## I4/mmm TiAl3(101) on Cmce LaOS(110)
r2SCAN+rVV10 with HSE06 band edges results
remark: this method failed a lab check: a barrier's change between two metals on one substrate
electron barrier: 1.21 eV
hole barrier: 1.30 eV